Computed values

formula  space group  case  functional  remark  result
LaAgPt2Al2  Cccm  -  AM05  -  V/N 18.4 A^3/atom
Cd4HgS4Te  Imm2  +2% isotropic strain within the (001) plane  Stillinger-Weber (force field)  -  V/N 27.1 A^3/atom
Be4Se3O  P-43m  +2% uniaxial strain along [110]  DFT (r2SCAN)  -  total (electronic + ionic) dielectric constant 10.4
SrYAgSe3  Cmcm  -  HSE12+SOC  -  calculated minimum direct band gap 2.635 eV
platinum disulphide  P63mc  same cell size and shape as SnS2  r2SCAN+D3(BJ)  -  calculated minimum direct band gap 1.433 eV
BaMg2As2  I4/mmm  -  DFT-PBEsol  -  calculated minimum direct band gap 0.856 eV
InAlSb2  R3m  +1.6% uniaxial strain along [11-20], other dimensions held  hybrid DFT (HSE06)  -  nearest-neighbor distance averaged over all atoms 2.730 Å; shortest Sb nearest-neighbour distance 2.672 Å; maximum first-shell bond length around antimony 2.843 Å
Hf2Zr4B3C  C2  -  DFT-PBEsol  doubtful: it relaxed to a cell whose proportions differ from the given one's by over 8%  bulk elastic modulus 145 GPa
TaIrTiAl  F-43m  -  MACE-MPA-0 (machine-learned potential)  not the ground state  isotropic shear modulus μ (Hill approximation) 56.41 GPa; modulus of elasticity (Hill average) 155.9 GPa; single-crystal elastic constant C11 267.8 GPa; single-crystal elastic constant C12 195.4 GPa; single-crystal elastic constant C44 75.99 GPa; Poisson's ratio (Voigt–Reuss–Hill average) 0.382
Ca2AgY  P4mm  same cell size and shape as Ca2MgY  DFT-PBEsol  -  (ρλ)_ab 24.28 10⁻¹⁶ Ω m²
Cd4HgSSe4  R3m  +1.6% isotropic strain within the (0001) plane  PET-MAD-S 1.6 (machine-learned potential)  without LO-TO splitting  highest-frequency Γ mode without LO–TO splitting 266 cm-1
LaMo2Si2C  P4/mmm  -  DFT-PBEsol  -  lowest zone-center optical phonon frequency (negative if imaginary) 127.5 cm-1; e-ph resistivity at 300 K (I ∥ ab) 36.20 μΩ·cm; phonon contribution to the c-axis resistivity at 300 K 41.50 μΩ·cm; electron-phonon coupling parameter 0.510; electron MFP at 300 K 4.607 nm